{"formula": "orthorhombic CaAgBi", "sg": "Cmc2_1, No. 36", "case": "V(Ag) (q = 0) defect, 24-atom cell", "xc": "vdW-DF2", "calculated gap between filled and empty levels [eV]": 0.000}
{"formula": "tetragonal Ni2Al3", "sg": "I4/mmm, No. 139", "xc": "r2SCAN+rVV10", "density of states within about 0.4 eV of the Fermi level [states/eV per atom]": 0.256}
{"formula": "tetragonal HfTaGe", "sg": "I4/mmm, No. 139", "case": "Zr(Hf) defect, 10% Zr", "xc": "HSE06", "density of states within about 0.4 eV of the Fermi level [states/eV per atom]": 0.342}
{"formula": "orthorhombic GaAlAsSb", "sg": "Pmm2, No. 25", "case": "(100) slab, 18.8 Å film", "xc": "HISS", "electron affinity [eV]": 3.95}
{"formula": "triclinic Ca3SiO4Br2", "sg": "P-1, No. 2", "case": "(110) slab, 8.8 Å film", "xc": "PBEsol", "electron affinity [eV]": 2.29}
{"formula": "rhombohedral Ga7Te10", "sg": "R32, No. 155", "case": "Co(Te) defect (site 2 of 5), 1 in 20", "xc": "r²SCAN", "net spin moment of the cell [μB]": 1, "largest spin moment on one atom [μB]": 1.264}
{"formula": "hexagonal NaTlO2", "sg": "P6_3/mmc, No. 194", "case": "Pb(Na) defect, 1 in 8", "xc": "TM", "remark": "doubtful: it includes the strain energy of another functional's geometry", "substitution energy [eV]": 1.43}
{"formula": "monoclinic K2PbZrSe4", "sg": "P2/m, No. 10", "case": "Cl(Se) defect (6-fold site), 1 in 16", "xc": "revM06", "remark": "doubtful: a hybrid seldom loses a moment, so this one has probably kept a false state from its start", "calculated widest gap near the Fermi level [eV]": 1.797, "calculated gap between filled and empty levels [eV]": 0.000, "net spin moment of the cell [μB]": 0.000, "largest spin moment on one atom [μB]": 0.000}